First-principles data

Calculations on GeSi$_{3}$ (space group No. 31) ((001) biaxial strain, ε = -1.5%) with DFT-PBEsol yield a hole eff. mass (directional harmonic avg.) of 0.186 mₑ, a ΔE vs. the undeformed cell of 4.869 meV atom⁻¹ and a mean biaxial stress (tension positive) of -2.526 GPa.
Calculations on Sn$_{7}$Ge$_{3}$Pb$_{2}$ (space group No. 156) with TPSS (remark: doubtful: it includes the strain energy of another functional's geometry) yield a heat of formation of 0.1 eV atom⁻¹.
With DFT-PBEsol, we obtain for Zn$_{3}$SeTe$_{2}$ (space group No. 44) a bulk modulus B of 55 GPa.
With EAM (force field), we obtain for Al2Cu (space group P-3m1) (+0.5% uniaxial strain along [1-100]) (remark: doubtful: it relaxed to a cell whose proportions differ from the given one's by over 8%; without LO-TO splitting) a highest-frequency Γ mode without LO–TO splitting of 328 1/cm.
With DFT-PBE, we obtain for ZrTaSi$_{2}$ (space group No. 47) a Debye temperature from elastic constants of 372.3 K.
Calculations on CrMoN$_{2}$ (space group No. 164) with PET-MAD-S 1.6 (machine-learned potential) yield a mean atomic volume of 9 Å^3/atom.
Calculations on LaSc$_{2}$S$_{4}$I (space group No. 123) with DFT-PBEsol yield a m$_{e}$* of 0.76 mₑ.
With PBE+D3(BJ), we obtain for Cu2ZnSnO4 (space group P4mm) (at 1 GPa) a density of states within about 0.2 eV of the Fermi energy of 0.309 states/eV per atom.
With DFT (r2SCAN), we obtain for Ba$_{2}$ZrTiO$_{6}$ (space group No. 99) a mean atomic volume of 14 Å^3/atom.
With PET-OMat-S (machine-learned potential), we obtain for RuRhCo$_{6}$ (space group No. 25) ([010], [001] shear strain component = +5.4%) a ΔE vs. the undeformed cell of 9.797 meV atom⁻¹ and a σ$_{shear}$ of 4.794 GPa.
Calculations on PtIr (space group No. 166) with DFT-PBEsol yield a density of 22.12 g cm⁻³, a mean nearest-neighbor separation of 2.732 Å, an a-axis lattice constant of 2.747 Å, a lattice parameter c of 13.35 Å and a ⟨d⟩ from the Ir site to its 12 NNs of 2.739 Å.
With rVV10, we obtain for zirconium trisulfide (ZrS$_{3}$) (space group No. 11) ((001) biaxial strain, ε = -1%) a mean atomic volume of 21 Å^3/atom.
Calculations on WMoS$_{3}$Te (space group No. 156) with PET-OMat-S+D3(BJ) (machine-learned potential) yield a mean atomic volume of 19 Å^3/atom.
With MACE-MPA-0 (machine-learned potential), we obtain for SnGeSiSe$_{6}$ (space group No. 3) ((100) biaxial strain, ε = +1.6%) a ΔE vs. the undeformed cell of 2.296 meV atom⁻¹ and a mean biaxial stress (tension positive) of 0.585 GPa.
Calculations on WVSb2 (space group P-6m2) with DFT-PBEsol yield a density of states within about 0.2 eV of the Fermi energy of 0.894 states/eV per atom, an average electron speed at the Fermi level of 2.513 10⁵ m/s and a highest spin moment of any atom of 0.000 Bohr magnetons.
Calculations on a sheet of LiCuBr2 (-1% uniaxial strain in its plane, at right angles to a shortest lattice vector) with DFT-PBE yield a calculated lowest direct bandgap of 2.317 eV.
With DFT-PBEsol, we obtain for Ge$_{2}$AlTaO$_{6}$ (space group No. 225) (remark: doubtful) a hole eff. mass (directional harmonic avg.) of 0.415 mₑ.
Calculations on SnGe$_{2}$N$_{4}$ (space group No. 160) with PET-MAD-S 1.6 (machine-learned potential) yield a lowest ω$_{opt}$(Γ) (< 0 if imaginary) of 129.8 1/cm.
With revPBE, we obtain for Ba$_{2}$TiPbO$_{6}$ (space group No. 123) (remark: doubtful: the gap is so narrow that the bands may be crossed or inverted) a calculated lowest direct bandgap of 0.274 eV.
Calculations on WTiSSe$_{3}$ (space group No. 156) with r2SCAN+rVV10 yield a density of states within about 0.2 eV of the Fermi energy of 0.138 states/eV per atom.
With SevenNet-l3i5 (machine-learned potential), we obtain for La$_{6}$ZnSiC$_{2}$ (space group No. 123) a Hill-averaged shear modulus G$_{H}$ of 25.24 GPa, a Hill Young's modulus E$_{H}$ of 66.54 GPa, an elastic constant C$_{11}$ of 105.8 GPa, an elastic constant C$_{12}$ of 34.83 GPa, an elastic constant C$_{13}$ of 39.53 GPa and an elastic constant C$_{33}$ of 110.2 GPa.
With DFT (r2SCAN), we obtain for the rubidium lanthanum sulfide RbLaS2 (space group No. 166) (+2% biaxial strain parallel to (0001)) a lowest ω$_{opt}$(Γ) (< 0 if imaginary) of 67.00 1/cm.
With MACE-MPA-0 (machine-learned potential), we obtain for KLaTi2O6 (space group Amm2) (remark: without LO-TO splitting) a highest-frequency Γ mode without LO–TO splitting of 740 1/cm.
With SevenNet-l3i5 (machine-learned potential), we obtain for KBiF4 (space group Cmmm) a lowest ω$_{opt}$(Γ) (< 0 if imaginary) of 44.06 1/cm.